Computed values

chalcopyrite magnesium silicon nitride, (001) in-plane biaxial strain of +2.4% | GGA-PBEsol (remark: doubtful) | harmonic average of the effective mass of holes over crystal directions: 2.168 m_e
Na2TlInBr4 (#74) | GGA-PBEsol (remark: doubtful) | harmonic average of the effective mass of holes over crystal directions: 1.755 m_e
CaTaNO2 (#74) | mBJ | harmonic average of the effective mass of holes over crystal directions: 0.486 m_e
C2H6N10O2 (#2), 3 GPa | rVV10 (remark: doubtful: two programs disagree under rVV10) | harmonic average of the effective mass of holes over crystal directions: 2.680 m_e
Sc2TaN3O (Immm) | r2SCAN meta-GGA (remark: doubtful) | harmonic average of the effective mass of holes over crystal directions: 0.628 m_e
Na2AlH5 (#123), (110) biaxial strain, ε∥ = +3.6%, ε⊥ = 0 | DFT-LDA | harmonic average of the effective mass of holes over crystal directions: 0.871 m_e | median optical transition energy: 6.407 eV | strain energy: 5.261 meV atom⁻¹ | average of the two in-plane principal stresses (tension taken as positive): 2.407 GPa
PbClI (#12) | vdW-DF2 | harmonic average of the effective mass of holes over crystal directions: 1.488 m_e
CdPb4SeTe4 (Imm2) | HSE06 hybrid DFT (remark: doubtful) | harmonic average of the effective mass of holes over crystal directions: 0.194 m_e
CaSnI4 (#12) | DFT-LDA | harmonic average of the effective mass of holes over crystal directions: 0.504 m_e
SiH3F2NOS (P-1), at 0.5 GPa | r²SCAN+D3(BJ)-ATM (remark: doubtful) | harmonic average of the effective mass of holes over crystal directions: 4.519 m_e
hafnium titanate (HfTiO4) (#129), with the lattice vectors of HfZrO4 | LAK (remark: doubtful) | harmonic average of the effective mass of holes over crystal directions: 0.682 m_e
Rb3NbO4 (#121), (100) in-plane biaxial strain of +4.5% | HSE06 hybrid DFT (remark: doubtful) | harmonic average of the effective mass of holes over crystal directions: 4.048 m_e
Cd2SeTe (#115), uniaxially strained by +1% along [100] | GGA-PBEsol | harmonic average of the effective mass of holes over crystal directions: 0.126 m_e | strain energy: 0.369 meV atom⁻¹ | σ (uniaxial, tension positive): 0.411 GPa
strontium yttrium tantalate (Sr2YTaO6) (#14), 4 GPa | r2SCAN meta-GGA (remark: doubtful) | harmonic average of the effective mass of holes over crystal directions: 3.595 m_e
Mg2PbZnTe4 (Pm) | AK13 (remark: doubtful) | harmonic average of the effective mass of holes over crystal directions: 0.532 m_e
K4NaLiB2P4 (#8), 3 GPa | DFT-LDA | harmonic average of the effective mass of holes over crystal directions: 0.915 m_e
LiH4PCO3 (#14) | DFT-LDA (remark: doubtful) | harmonic average of the effective mass of holes over crystal directions: 3.972 m_e
ZrSe2O6 (#164) | r²SCAN+D3(BJ) | harmonic average of the effective mass of holes over crystal directions: 1.949 m_e
RbAlS2 (#84) | r2SCAN meta-GGA | harmonic average of the effective mass of holes over crystal directions: 1.623 m_e | median optical transition energy: 7.900 eV | total-energy difference E − E_Immm: 20.62 meV atom⁻¹
C3S8 (#2) | r²SCAN+D3(BJ) | harmonic average of the effective mass of holes over crystal directions: 1.403 m_e
Cs2Na2ZrSe4 (#21) | r2SCAN meta-GGA | harmonic average of the effective mass of holes over crystal directions: 1.430 m_e
Sr2YBiO2Te3 (#8) | r2SCAN meta-GGA | harmonic average of the effective mass of holes over crystal directions: 0.575 m_e
Na2CdBr4 (#65) | rSCAN (remark: doubtful) | harmonic average of the effective mass of holes over crystal directions: 1.946 m_e
KAcCl4 (Fd-3m) | GGA-PBEsol (remark: doubtful) | harmonic average of the effective mass of holes over crystal directions: 4.301 m_e
C5H5ClIAs (#11) | PBEsol+D3(BJ) (remark: doubtful) | harmonic average of the effective mass of holes over crystal directions: 1.901 m_e
POCl3 (#31) | PBEsol+D3(BJ) (remark: doubtful) | harmonic average of the effective mass of holes over crystal directions: 2.774 m_e
K5AuO2Se (#123) | r2SCAN meta-GGA (remark: doubtful) | harmonic average of the effective mass of holes over crystal directions: 2.274 m_e
C4H10N4O2 (#2), 4 GPa | HSE06+D3 (remark: doubtful) | harmonic average of the effective mass of holes over crystal directions: 5.944 m_e
Pb5CdS3Te3 (#156) | GGA-PBEsol (remark: doubtful: the gap is so narrow that the bands may be inverted) | harmonic average of the effective mass of holes over crystal directions: 0.253 m_e
Sr4Zr3O10 (#139), +3% [100] uniaxial strain, lateral dimensions fixed | r2SCAN meta-GGA | harmonic average of the effective mass of holes over crystal directions: 1.518 m_e | strain energy: 10.97 meV atom⁻¹ | σ (uniaxial, tension positive): 7.815 GPa
K3SeO4F (#215) | HSEsol (remark: doubtful) | harmonic average of the effective mass of holes over crystal directions: 5.191 m_e
cristobalite-type germanium dioxide (#92) | DFT-LDA | harmonic average of the effective mass of holes over crystal directions: 2.670 m_e